Within r²SCAN, hR24-WB3 in No. 166 (remark: metallic, and in good metals electrons carry most of the heat) is found to have a κ_e (Wiedemann–Franz, 300 K) of 49 W m-1 K-1, a Pugh ratio (K/G) of 1.18, a speed of longitudinal sound waves of 8.06 km s⁻¹, a transverse elastic wave velocity v_t of 5.08 km s⁻¹, an average sound velocity of 5.60 km s⁻¹, a Debye characteristic temperature of 797 K and a κ_L,min of 2.3 W m-1 K-1.
Within r²SCAN, Ca2NiSi3 in Fmmm (remark: metallic, and in good metals electrons carry most of the heat) is found to have a κ_e (Wiedemann–Franz, 300 K) of 27 W m-1 K-1, a Pugh ratio (K/G) of 1.47, a speed of longitudinal sound waves of 6.86 km s⁻¹, a transverse elastic wave velocity v_t of 4.09 km s⁻¹, an average sound velocity of 4.53 km s⁻¹, a Debye characteristic temperature of 498 K and a κ_L,min of 1.1 W m-1 K-1.
CuPdSb2 in No. 164 was studied in r²SCAN (remark: metallic, and in good metals electrons carry most of the heat), where its κ_e (Wiedemann–Franz, 300 K) equals 56 W m-1 K-1, its Pugh ratio (K/G) equals 3.43, its speed of longitudinal sound waves equals 4.00 km s⁻¹, its transverse elastic wave velocity v_t equals 1.83 km s⁻¹, its average sound velocity equals 2.06 km s⁻¹, its Debye characteristic temperature equals 226 K and its κ_L,min equals 0.58 W m-1 K-1.
Ag2CuAl in P4mm was studied in r²SCAN (remark: metallic, and in good metals electrons carry most of the heat), where its κ_e (Wiedemann–Franz, 300 K) equals 130 W m-1 K-1, its Pugh ratio (K/G) equals 3.10, its speed of longitudinal sound waves equals 4.47 km s⁻¹, its transverse elastic wave velocity v_t equals 2.12 km s⁻¹, its average sound velocity equals 2.39 km s⁻¹, its Debye characteristic temperature equals 288 K and its κ_L,min equals 0.79 W m-1 K-1.
Within r²SCAN, In2Ir2Sr in No. 139 (remark: metallic, and in good metals electrons carry most of the heat) is found to have a κ_e (Wiedemann–Franz, 300 K) of 42 W m-1 K-1, a Pugh ratio (K/G) of 3.16, a speed of longitudinal sound waves of 3.84 km s⁻¹, a transverse elastic wave velocity v_t of 1.81 km s⁻¹, an average sound velocity of 2.04 km s⁻¹, a Debye characteristic temperature of 215 K and a κ_L,min of 0.52 W m-1 K-1.
Within r²SCAN, In2AuSrGe in No. 107 (remark: metallic, and in good metals electrons carry most of the heat) is found to have a κ_e (Wiedemann–Franz, 300 K) of 41 W m-1 K-1, a Pugh ratio (K/G) of 2.41, a speed of longitudinal sound waves of 3.44 km s⁻¹, a transverse elastic wave velocity v_t of 1.78 km s⁻¹, an average sound velocity of 1.99 km s⁻¹, a Debye characteristic temperature of 204 K and a κ_L,min of 0.46 W m-1 K-1.
Within r²SCAN, AgY2Si in No. 38 (remark: metallic, and in good metals electrons carry most of the heat) is found to have a κ_e (Wiedemann–Franz, 300 K) of 16 W m-1 K-1, a Pugh ratio (K/G) of 1.72, a speed of longitudinal sound waves of 5.02 km s⁻¹, a transverse elastic wave velocity v_t of 2.87 km s⁻¹, an average sound velocity of 3.19 km s⁻¹, a Debye characteristic temperature of 330 K and a κ_L,min of 0.72 W m-1 K-1.
InNi6Ti in No. 123 was studied in r²SCAN (remark: metallic, and in good metals electrons carry most of the heat), where its κ_e (Wiedemann–Franz, 300 K) equals 41 W m-1 K-1, its Pugh ratio (K/G) equals 2.25, its speed of longitudinal sound waves equals 5.86 km s⁻¹, its transverse elastic wave velocity v_t equals 3.10 km s⁻¹, its average sound velocity equals 3.46 km s⁻¹, its Debye characteristic temperature equals 451 K and its κ_L,min equals 1.3 W m-1 K-1.
V6MoRh in Cmmm was studied in r²SCAN (remark: metallic, and in good metals electrons carry most of the heat), where its κ_e (Wiedemann–Franz, 300 K) equals 45 W m-1 K-1, its Pugh ratio (K/G) equals 3.22, its speed of longitudinal sound waves equals 6.37 km s⁻¹, its transverse elastic wave velocity v_t equals 2.98 km s⁻¹, its average sound velocity equals 3.36 km s⁻¹, its Debye characteristic temperature equals 420 K and its κ_L,min equals 1.2 W m-1 K-1.
Within r²SCAN, GaMoTi2 in No. 123 (remark: metallic, and in good metals electrons carry most of the heat) is found to have a κ_e (Wiedemann–Franz, 300 K) of 29 W m-1 K-1, a Pugh ratio (K/G) of 2.44, a speed of longitudinal sound waves of 5.82 km s⁻¹, a transverse elastic wave velocity v_t of 2.99 km s⁻¹, an average sound velocity of 3.35 km s⁻¹, a Debye characteristic temperature of 398 K and a κ_L,min of 1.0 W m-1 K-1.
Within r²SCAN, Rh2SrB2N in No. 139 (remark: metallic, and in good metals electrons carry most of the heat) is found to have a κ_e (Wiedemann–Franz, 300 K) of 51 W m-1 K-1, a Pugh ratio (K/G) of 2.52, a speed of longitudinal sound waves of 6.26 km s⁻¹, a transverse elastic wave velocity v_t of 3.19 km s⁻¹, an average sound velocity of 3.57 km s⁻¹, a Debye characteristic temperature of 458 K and a κ_L,min of 1.3 W m-1 K-1.
Co2MnTi in No. 123 was studied in r²SCAN (remark: metallic, and in good metals electrons carry most of the heat), where its electronic contribution to the thermal conductivity (WF law, PBEsol, 300 K) equals 49 W m-1 K-1, its Pugh ratio (K/G) equals 1.57, its speed of longitudinal sound waves equals 6.53 km s⁻¹, its transverse elastic wave velocity v_t equals 3.83 km s⁻¹, its average sound velocity equals 4.25 km s⁻¹, its Debye characteristic temperature equals 545 K and its κ_L,min equals 1.5 W m-1 K-1.
Within r²SCAN, CuTi2 in No. 139 (remark: metallic, and in good metals electrons carry most of the heat) is found to have a κ_e (Wiedemann–Franz, 300 K) of 28 W m-1 K-1, a Pugh ratio (K/G) of 2.22, a speed of longitudinal sound waves of 6.08 km s⁻¹, a transverse elastic wave velocity v_t of 3.23 km s⁻¹, an average sound velocity of 3.61 km s⁻¹, a Debye characteristic temperature of 434 K and a κ_L,min of 1.1 W m-1 K-1.
Within r²SCAN, CuYP in No. 187 (remark: metallic, and in good metals electrons carry most of the heat) is found to have a κ_e (Wiedemann–Franz, 300 K) of 23 W m-1 K-1, a Pugh ratio (K/G) of 1.45, a speed of longitudinal sound waves of 6.22 km s⁻¹, a transverse elastic wave velocity v_t of 3.73 km s⁻¹, an average sound velocity of 4.13 km s⁻¹, a Debye characteristic temperature of 473 K and a κ_L,min of 1.1 W m-1 K-1.
RuMoHf2 in No. 123 was studied in r²SCAN (remark: metallic, and in good metals electrons carry most of the heat), where its κ_e (Wiedemann–Franz, 300 K) equals 64 W m-1 K-1, its Pugh ratio (K/G) equals 2.29, its speed of longitudinal sound waves equals 4.75 km s⁻¹, its transverse elastic wave velocity v_t equals 2.50 km s⁻¹, its average sound velocity equals 2.79 km s⁻¹, its Debye characteristic temperature equals 320 K and its κ_L,min equals 0.81 W m-1 K-1.
YMgIn in P-62m was studied in r²SCAN (remark: metallic, and in good metals electrons carry most of the heat), where its κ_e (Wiedemann–Franz, 300 K) equals 20 W m-1 K-1, its Pugh ratio (K/G) equals 1.31, its speed of longitudinal sound waves equals 4.86 km s⁻¹, its transverse elastic wave velocity v_t equals 2.99 km s⁻¹, its average sound velocity equals 3.30 km s⁻¹, its Debye characteristic temperature equals 334 K and its κ_L,min equals 0.70 W m-1 K-1.
TaZrC2 in No. 166 was studied in r²SCAN (remark: metallic, and in good metals electrons carry most of the heat), where its κ_e (Wiedemann–Franz, 300 K) equals 42 W m-1 K-1, its Pugh ratio (K/G) equals 1.36, its speed of longitudinal sound waves equals 7.40 km s⁻¹, its transverse elastic wave velocity v_t equals 4.51 km s⁻¹, its average sound velocity equals 4.98 km s⁻¹, its Debye characteristic temperature equals 648 K and its κ_L,min equals 1.7 W m-1 K-1.
Within r²SCAN, Al3Ru4Mo in No. 123 (remark: metallic, and in good metals electrons carry most of the heat) is found to have a κ_e (Wiedemann–Franz, 300 K) of 67 W m-1 K-1, a Pugh ratio (K/G) of 1.96, a speed of longitudinal sound waves of 6.82 km s⁻¹, a transverse elastic wave velocity v_t of 3.76 km s⁻¹, an average sound velocity of 4.19 km s⁻¹, a Debye characteristic temperature of 522 K and a κ_L,min of 1.4 W m-1 K-1.
Er2CdGe2 in P4/mbm was studied in r²SCAN (remark: metallic, and in good metals electrons carry most of the heat), where its κ_e (Wiedemann–Franz, 300 K) equals 20 W m-1 K-1, its Pugh ratio (K/G) equals 1.56, its speed of longitudinal sound waves equals 4.15 km s⁻¹, its transverse elastic wave velocity v_t equals 2.44 km s⁻¹, its average sound velocity equals 2.71 km s⁻¹, its Debye characteristic temperature equals 289 K and its κ_L,min equals 0.65 W m-1 K-1.
Within r²SCAN, D03 Ta3W in Fm-3m (remark: metallic, and in good metals electrons carry most of the heat) is found to have a κ_e (Wiedemann–Franz, 300 K) of 71 W m-1 K-1, a Pugh ratio (K/G) of 3.12, a speed of longitudinal sound waves of 4.35 km s⁻¹, a transverse elastic wave velocity v_t of 2.06 km s⁻¹, an average sound velocity of 2.32 km s⁻¹, a Debye characteristic temperature of 266 K and a κ_L,min of 0.70 W m-1 K-1.
Mg3Dy in No. 225 was studied in r²SCAN (remark: metallic, and in good metals electrons carry most of the heat), where its κ_e (Wiedemann–Franz, 300 K) equals 54 W m-1 K-1, its Pugh ratio (K/G) equals 1.45, its speed of longitudinal sound waves equals 4.53 km s⁻¹, its transverse elastic wave velocity v_t equals 2.71 km s⁻¹, its average sound velocity equals 3.00 km s⁻¹, its Debye characteristic temperature equals 309 K and its κ_L,min equals 0.66 W m-1 K-1.
Within r²SCAN, AuNi2Ge4 in No. 166 (remark: metallic, and in good metals electrons carry most of the heat) is found to have a κ_e (Wiedemann–Franz, 300 K) of 53 W m-1 K-1, a Pugh ratio (K/G) of 3.11, a speed of longitudinal sound waves of 4.38 km s⁻¹, a transverse elastic wave velocity v_t of 2.08 km s⁻¹, an average sound velocity of 2.34 km s⁻¹, a Debye characteristic temperature of 277 K and a κ_L,min of 0.75 W m-1 K-1.
ZnPd2Sc in No. 123 was studied in r²SCAN (remark: metallic, and in good metals electrons carry most of the heat), where its κ_e (Wiedemann–Franz, 300 K) equals 41 W m-1 K-1, its Pugh ratio (K/G) equals 2.94, its speed of longitudinal sound waves equals 4.83 km s⁻¹, its transverse elastic wave velocity v_t equals 2.33 km s⁻¹, its average sound velocity equals 2.62 km s⁻¹, its Debye characteristic temperature equals 311 K and its κ_L,min equals 0.84 W m-1 K-1.
MgY2 in No. 123 was studied in r²SCAN (remark: metallic, and in good metals electrons carry most of the heat), where its κ_e (Wiedemann–Franz, 300 K) equals 6.5 W m-1 K-1, its Pugh ratio (K/G) equals 1.90, its speed of longitudinal sound waves equals 4.35 km s⁻¹, its transverse elastic wave velocity v_t equals 2.42 km s⁻¹, its average sound velocity equals 2.69 km s⁻¹, its Debye characteristic temperature equals 259 K and its κ_L,min equals 0.53 W m-1 K-1.
V4InC2As in P-6m2 was studied in r²SCAN (remark: metallic, and in good metals electrons carry most of the heat), where its κ_e (Wiedemann–Franz, 300 K) equals 16 W m-1 K-1, its Pugh ratio (K/G) equals 1.41, its speed of longitudinal sound waves equals 6.71 km s⁻¹, its transverse elastic wave velocity v_t equals 4.05 km s⁻¹, its average sound velocity equals 4.48 km s⁻¹, its Debye characteristic temperature equals 574 K and its κ_L,min equals 1.5 W m-1 K-1.
Within r²SCAN, AlMo in No. 129 (remark: metallic, and in good metals electrons carry most of the heat) is found to have a κ_e (Wiedemann–Franz, 300 K) of 50 W m-1 K-1, a Pugh ratio (K/G) of 1.61, a speed of longitudinal sound waves of 6.98 km s⁻¹, a transverse elastic wave velocity v_t of 4.07 km s⁻¹, an average sound velocity of 4.52 km s⁻¹, a Debye characteristic temperature of 542 K and a κ_L,min of 1.4 W m-1 K-1.
Within r²SCAN, GaNi5S in No. 123 (remark: metallic, and in good metals electrons carry most of the heat) is found to have a κ_e (Wiedemann–Franz, 300 K) of 23 W m-1 K-1, a Pugh ratio (K/G) of 2.63, a speed of longitudinal sound waves of 5.94 km s⁻¹, a transverse elastic wave velocity v_t of 2.98 km s⁻¹, an average sound velocity of 3.35 km s⁻¹, a Debye characteristic temperature of 444 K and a κ_L,min of 1.3 W m-1 K-1.
SnIn5 in No. 12 was studied in r²SCAN (remark: metallic, and in good metals electrons carry most of the heat), where its electronic contribution to the thermal conductivity (WF law, PBEsol, 300 K) equals 51 W m-1 K-1, its Pugh ratio (K/G) equals 3.66, its speed of longitudinal sound waves equals 2.85 km s⁻¹, its transverse elastic wave velocity v_t equals 1.27 km s⁻¹, its average sound velocity equals 1.44 km s⁻¹, its Debye characteristic temperature equals 143 K and its κ_L,min equals 0.33 W m-1 K-1.
Al4Pt3IrLa2 in No. 115 was studied in r²SCAN (remark: metallic, and in good metals electrons carry most of the heat), where its κ_e (Wiedemann–Franz, 300 K) equals 14 W m-1 K-1, its Pugh ratio (K/G) equals 3.41, its speed of longitudinal sound waves equals 4.25 km s⁻¹, its transverse elastic wave velocity v_t equals 1.95 km s⁻¹, its average sound velocity equals 2.20 km s⁻¹, its Debye characteristic temperature equals 244 K and its κ_L,min equals 0.63 W m-1 K-1.
Within r²SCAN, Al2Ag3La in No. 191 (remark: metallic, and in good metals electrons carry most of the heat) is found to have an electronic contribution to the thermal conductivity (WF law, PBEsol, 300 K) of 20 W m-1 K-1, a Pugh ratio (K/G) of 3.18, a speed of longitudinal sound waves of 4.20 km s⁻¹, a transverse elastic wave velocity v_t of 1.98 km s⁻¹, an average sound velocity of 2.23 km s⁻¹, a Debye characteristic temperature of 243 K and a κ_L,min of 0.61 W m-1 K-1.
Within r²SCAN, Pd5YAs in No. 123 (remark: metallic, and in good metals electrons carry most of the heat) is found to have a κ_e (Wiedemann–Franz, 300 K) of 35 W m-1 K-1, a Pugh ratio (K/G) of 2.95, a speed of longitudinal sound waves of 4.64 km s⁻¹, a transverse elastic wave velocity v_t of 2.24 km s⁻¹, an average sound velocity of 2.52 km s⁻¹, a Debye characteristic temperature of 292 K and a κ_L,min of 0.77 W m-1 K-1.
NiW2B2 in No. 71 was studied in r²SCAN (remark: metallic, and in good metals electrons carry most of the heat), where its κ_e (Wiedemann–Franz, 300 K) equals 31 W m-1 K-1, its Pugh ratio (K/G) equals 1.66, its speed of longitudinal sound waves equals 6.57 km s⁻¹, its transverse elastic wave velocity v_t equals 3.80 km s⁻¹, its average sound velocity equals 4.21 km s⁻¹, its Debye characteristic temperature equals 578 K and its κ_L,min equals 1.7 W m-1 K-1.